Computed values

With r²SCAN+rVV10, we obtain for MgMnS2 [Imm2] a maximal altermagnetic spin-splitting energy of 0.84 eV, an avg. altermagnetic splitting ΔE_avg of 0.135 eV and an altermagnetic (AM) stabilisation energy ΔE = min(E_non-AM) − min(EAM) of 17.5 meV per magnetic atom.
With r²SCAN, we obtain for tetragonal CrMnO₄Zn [P4₃, tetragonal] a maximal altermagnetic spin-splitting energy of 0.18 eV, an avg. altermagnetic splitting ΔE_avg of 0.036 eV and an altermagnetic (AM) stabilisation energy ΔE = min(E_non-AM) − min(EAM) of 3.4 meV per magnetic atom.
With r²SCAN+U, we obtain for monoclinic FeH₂MnO₄ [Cc, monoclinic] a maximal altermagnetic spin-splitting energy of 0.25 eV, an avg. altermagnetic splitting ΔE_avg of 0.066 eV and an altermagnetic (AM) stabilisation energy ΔE = min(E_non-AM) − min(EAM) of 2.7 meV per magnetic atom.
Calculations on tetragonal Cl₆CrFW [P4₂/mmc, tetragonal] with r²SCAN+U yield a maximal altermagnetic spin-splitting energy of 0.12 eV, an avg. altermagnetic splitting ΔE_avg of 0.028 eV and an altermagnetic (AM) stabilisation energy ΔE = min(E_non-AM) − min(EAM) of 0.0 meV per magnetic atom.
With r²SCAN+U, we obtain for tetragonal MnO₂Zn [I4̄2d, tetragonal] a maximal altermagnetic spin-splitting energy of 0.14 eV and an altermagnetic (AM) stabilisation energy ΔE = min(E_non-AM) − min(EAM) of 22.2 meV per magnetic atom.
With r²SCAN+U+rVV10, we obtain for tetragonal Br₄CuFe [P4̄2c, tetragonal] a maximal altermagnetic spin-splitting energy of 0.17 eV, an avg. altermagnetic splitting ΔE_avg of 0.036 eV and an altermagnetic (AM) stabilisation energy ΔE = min(E_non-AM) − min(EAM) of 3.2 meV per magnetic atom.
Calculations on FeVO4 [I41md] with r²SCAN+U yield a maximal altermagnetic spin-splitting energy of 0.62 eV, an avg. altermagnetic splitting ΔE_avg of 0.107 eV and an altermagnetic (AM) stabilisation energy ΔE = min(E_non-AM) − min(EAM) of 22.3 meV per magnetic atom.
Calculations on NaTaF4 [P21/c] with r²SCAN+rVV10 yield a maximal altermagnetic spin-splitting energy of 0.02 eV, an avg. altermagnetic splitting ΔE_avg of 0.005 eV and an altermagnetic (AM) stabilisation energy ΔE = min(E_non-AM) − min(EAM) of -0.2 meV per magnetic atom.
With r²SCAN+rVV10, we obtain for tetragonal Cl₇MnW [P4₂/mmc, tetragonal] a maximal altermagnetic spin-splitting energy of 0.27 eV, an avg. altermagnetic splitting ΔE_avg of 0.061 eV and an altermagnetic (AM) stabilisation energy ΔE = min(E_non-AM) − min(EAM) of 3.4 meV per magnetic atom.
Calculations on orthorhombic BaCuKMn₂S₄ [Cmme, orthorhombic] with r²SCAN yield a maximal altermagnetic spin-splitting energy of 0.25 eV, an avg. altermagnetic splitting ΔE_avg of 0.034 eV and an altermagnetic (AM) stabilisation energy ΔE = min(E_non-AM) − min(EAM) of 1.0 meV per magnetic atom.
With r²SCAN+U, we obtain for tetragonal Ge₂O₆V [P4₂/mnm, tetragonal] a maximal altermagnetic spin-splitting energy of 0.20 eV, an avg. altermagnetic splitting ΔE_avg of 0.026 eV and an altermagnetic (AM) stabilisation energy ΔE = min(E_non-AM) − min(EAM) of 3.6 meV per magnetic atom.
With r²SCAN+U, we obtain for monoclinic Cl₂CrFLi [C2/c, monoclinic] a maximal altermagnetic spin-splitting energy of 0.15 eV, an avg. altermagnetic splitting ΔE_avg of 0.022 eV and an altermagnetic (AM) stabilisation energy ΔE = min(E_non-AM) − min(EAM) of 0.0 meV per magnetic atom.